Computed values

With DFT (r2SCAN), we obtain for Tb4PtGa12 (Im-3m) an enthalpy of formation of -0.69 eV per atom.
With DFT (r2SCAN), we obtain for Nb2Zr3Sb3 (P63/mcm, hexagonal) an enthalpy of formation of -0.58 eV per atom.
With DFT (r2SCAN), we obtain for PtBa6GeP (C2, monoclinic) an enthalpy of formation of -0.73 eV per atom.
With r2SCAN+rVV10, we obtain for ordered LiIn0.125Ga0.875Te2 (P2, monoclinic) an enthalpy of formation of -0.70 eV per atom.
With DFT (r2SCAN), we obtain for Pd6Ti3CaSr2Sb6 (P3m1, trigonal) an enthalpy of formation of -0.83 eV per atom.
Calculations on AsTe2 (C2, monoclinic) with r2SCAN+rVV10 yield an enthalpy of formation of 0.02 eV per atom.
With DFT (r2SCAN), we obtain for MgAl7 (Fm-3m) an enthalpy of formation of 0.01 eV per atom.
Calculations on AlAuZn2Te4 (I-42m, tetragonal) with DFT (r2SCAN) yield an enthalpy of formation of -0.46 eV per atom.
Calculations on GaFe2 (I4/mmm, tetragonal) with DFT (r2SCAN) yield an enthalpy of formation of -0.10 eV per atom.
Calculations on Si8Sb6As8Te9 (P312, trigonal) with r2SCAN+D4 yield an enthalpy of formation of -0.11 eV per atom.
Calculations on NiAl3 (Pnma) with DFT (r2SCAN) yield an enthalpy of formation of -0.41 eV per atom. Measurements on it find a formation enthalpy of -150.62 kJ/mol (298 K).
With hybrid DFT (HSE06), we obtain for AuCuAgY3Te6 (P1, triclinic) an enthalpy of formation of -1.09 eV per atom.
Calculations on Mg3NbNi8Ga3Ge (Pm-3m) with DFT (r2SCAN) yield an enthalpy of formation of -0.31 eV per atom.
With r2SCAN+rVV10, we obtain for Be7ZnCd2Te10 (P1, triclinic) an enthalpy of formation of -0.46 eV per atom.
With DFT (r2SCAN), we obtain for Sc2ON (P4/mmm, tetragonal) an enthalpy of formation of -2.75 eV per atom.
Calculations on TaNi2BO6 (Pnma, orthorhombic) with r2SCAN+U yield an enthalpy of formation of -2.31 eV per atom.